At the transition-state theory on optB88-vdW//r²SCAN+rVV10 level, bis(ethylbenzene)molybdenum adsorbed on a full inhibitor layer of butylphosphonic acid (bound by BuPO3H2 → PC4H10O3* + ½ H2; 5.9 per nm²), less one molecule per cell, on Mo(110) (clean surface) (cell footprint 1.54 nm², gas pressure set to 10 Pa) (remark: not checked against measurements; the reference layer relaxed to a lower form; with estimated vibrations) shows a log10 of the equilibrium site occupancy (fraction of sites) by the intact molecule at 250 °C, neglecting reactions of -7.4.

At the transition-state theory on optB88-vdW//r²SCAN+rVV10 level, MoO2Cl2 adsorbed on a full inhibitor layer of butanethiol (bound by BuSH + OH* → C4H9S* + H2O; 3.8 per nm²), less one molecule per cell, on hydroxylated monoclinic HfO2(-111), with 2.3 terminal OH and 2.3 bridging OH per nm² (1.31 nm² cell, gas at 10 Pa) (remark: not checked against measurements; with estimated vibrations) shows a log10 of the equilibrium site occupancy (fraction of sites) by the intact molecule at 400 °C, neglecting reactions of -0.5.

At the transition-state theory on r²SCAN+rVV10 level, MoCl5 adsorbed on Co(0001) precovered with one monolayer of H in threefold fcc hollows (cell footprint 0.84 nm², gas pressure set to 10 Pa) (remark: not checked against measurements; a structure isn't fully relaxed; another reaction may be faster; the adsorbed molecule has a nearly broken bond) shows a log10 of the equilibrium site occupancy (fraction of sites) by the intact molecule at 250 °C, neglecting reactions of -4.8.

According to transition-state theory on rev-vdW-DF2//r²SCAN+rVV10, Mo(C6H6)2 adsorbed on a full inhibitor layer of acetylacetone (enol) (bound by Hacac + NH2* → C5H7O2* + NH3; 3.4 per nm²) on amorphous Si3N4 with 4.3 NH2 and 4.3 NH per nm² (1.16 nm² cell, gas at 10 Pa) (remark: not checked against measurements; a structure isn't fully relaxed; one patch of a glass that a learned potential made; the slab has a lower form; with estimated vibrations) has a log10 of the equilibrium site occupancy (fraction of sites) by the intact molecule at 250 °C, neglecting reactions of -8.1.

At the transition-state theory on optB88-vdW//r²SCAN+rVV10 level, H2O adsorbed on a full inhibitor layer of diethyl sulfide (bound by Et2S → C4H9S* + ½ H2; 2.7 per nm²) on Cu(111) (clean surface) (cell footprint 1.48 nm², gas pressure set to 10 Pa) (remark: r2SCAN+rVV10 missed its lab check on layers' densities and losses) shows a log10 of the equilibrium site occupancy (fraction of sites) by the intact molecule at 250 °C, neglecting reactions of -7.5.

According to transition-state theory on r²SCAN+rVV10, HfI4 adsorbed on a full inhibitor layer of butanethiol (bound by BuSH → C4H9S* + ½ H2; 6.1 per nm²) on W(110) (clean surface) (cell footprint 1.48 nm², gas pressure set to 10 Pa) (remark: not checked against measurements; with estimated vibrations) has a log10 of the equilibrium site occupancy (fraction of sites) by the intact molecule at 250 °C, neglecting reactions of -10.7.

At the transition-state theory on r²SCAN+rVV10 level, RuO4 adsorbed on a full inhibitor layer of 1-hexyne (bound by BuCCH → C6H9* + ½ H2; 5.6 per nm²) on clean TiN(100) (cell footprint 1.78 nm², gas pressure set to 10 Pa) (remark: not checked against measurements; it binds more strongly between the inhibitors; its electronic state is in doubt; the adsorbed precursor is ionized, so this holds only at about one per cell; with estimated vibrations) shows a log10 of the equilibrium site occupancy (fraction of sites) by the intact molecule at 250 °C, neglecting reactions of -4.4.

According to transition-state theory on optB88-vdW//r²SCAN+rVV10, MoO2Cl2 adsorbed on a full inhibitor layer of butanethiol (bound by BuSH → C4H9S* + ½ H2; 5.7 per nm²), less one molecule per cell, on (0001)-oriented Ru with a (2×2) superstructure of hcp-bound O (one O per four surface Ru atoms) (cell footprint 1.76 nm², gas pressure set to 10 Pa) (remark: not checked against measurements; it binds more strongly between the inhibitors; rates may be too high at low temperature; the reference layer relaxed to a lower form; with estimated vibrations) has a log10 of the equilibrium site occupancy (fraction of sites) by the intact molecule at 400 °C, neglecting reactions of -8.5.

According to transition-state theory on ωB97M-V//r²SCAN+rVV10, bis(cyclopentadienyl)nickel adsorbed on amorphous SiO2 surface bearing 4.1 OH groups per nm² (cell footprint 1.45 nm², gas pressure set to 10 Pa) (remark: not checked against measurements; one patch of a glass that a learned potential made; the slab has a lower form) has a log10 of the equilibrium site occupancy (fraction of sites) by the intact molecule at 250 °C, neglecting reactions of -4.7.

At the transition-state theory on rev-vdW-DF2//r²SCAN+rVV10 level, MoCl5 adsorbed on a full inhibitor layer of (dimethylamino)trimethylsilane (bound by SiMe3(NMe2) → SiC5H14N* + ½ H2; 0.9 per nm²) on bare NiSi(010), in the setting Pnma, whose b is the shortest axis (1.13 nm² cell, gas at 10 Pa) (remark: not checked against measurements; the slab has a lower form; with estimated vibrations) shows a log10 of the equilibrium site occupancy (fraction of sites) by the intact molecule at 400 °C, neglecting reactions of 0.0.

At the transition-state theory on r²SCAN+rVV10 level, tricarbonyl(trimethylenemethane)ruthenium adsorbed on a full inhibitor layer of aniline (bound by aniline + OH* → C6H6N* + H2O; 2.7 per nm²) on amorphous MoO3 with 4.1 OH per nm² (a model of molybdenum's native oxide) (1.46 nm² cell, gas at 10 Pa) (remark: not checked against measurements; one patch of a glass that a learned potential made; with estimated vibrations) shows a log10 of the equilibrium site occupancy (fraction of sites) by the intact molecule at 250 °C, neglecting reactions of -7.0.

At the transition-state theory on rev-vdW-DF2//r²SCAN+rVV10 level, H2 adsorbed on amorphous WO3 with 4.1 OH per nm² (a model of tungsten's native oxide), carrying the product of O-H* + Ru(acac)3 → O-Ru(acac)2* + Hacac (cell footprint 1.46 nm², gas pressure set to 10 Pa) (remark: not checked against measurements; one patch of a glass that a learned potential made; the precursor's own reaction is doubtful) shows a log10 of the equilibrium site occupancy (fraction of sites) by the intact molecule at 250 °C, neglecting reactions of -8.2.

According to transition-state theory on rev-vdW-DF2//r²SCAN+rVV10, bis(ethylcyclopentadienyl)ruthenium adsorbed on a full inhibitor layer of (dimethylamino)trimethylsilane (bound by SiMe3(NMe2) → SiC5H14N* + ½ H2; 2.0 per nm²), less one molecule per cell, on bare tetragonal W2N(001) (β-Mo2N structure type) (cell footprint 1.46 nm², gas pressure set to 10 Pa) (remark: not checked against measurements; its electronic state is in doubt; the slab has a lower form; with estimated vibrations) has a log10 of the equilibrium site occupancy (fraction of sites) by the intact molecule at 250 °C, neglecting reactions of -5.9.

At the transition-state theory on rev-vdW-DF2//r²SCAN+rVV10 level, tetrakis(dimethylamido)hafnium adsorbed on a full inhibitor layer of bis(dimethylamino)dimethylsilane (bound by SiMe2(NMe2)2 → SiC4H12N* + C2H6N*; 1.3 per nm²), less one molecule per cell, on bare cubic TaN(100), distorted (cell footprint 1.54 nm², gas pressure set to 10 Pa) (remark: not checked against measurements; its electronic state is in doubt; the ideal slab's distortion is peculiar to this cell; with estimated vibrations) shows a log10 of the equilibrium site occupancy (fraction of sites) by the intact molecule at 250 °C, neglecting reactions of 0.0.

At the transition-state theory on r²SCAN+rVV10 level, tetrakis(dimethylamido)hafnium adsorbed on a full inhibitor layer of aniline (bound by aniline → aniline*; 1.3 per nm²), less one molecule per cell, on Ir(111) (clean surface) (cell footprint 1.59 nm², gas pressure set to 10 Pa) (remark: not checked against measurements; with estimated vibrations) shows a log10 of the equilibrium site occupancy (fraction of sites) by the intact molecule at 250 °C, neglecting reactions of 0.0.

At the transition-state theory on optB88-vdW//r²SCAN+rVV10 level, (2,4-dimethylpentadienyl)(ethylcyclopentadienyl)ruthenium adsorbed on clean C54-TiSi2(001) (cell footprint 1.57 nm², gas pressure set to 10 Pa) (remark: not checked against measurements; its electronic state is in doubt; the adsorbed molecule has a nearly broken bond; the slab has a lower form) shows a log10 of the equilibrium site occupancy (fraction of sites) by the intact molecule at 250 °C, neglecting reactions of 0.0.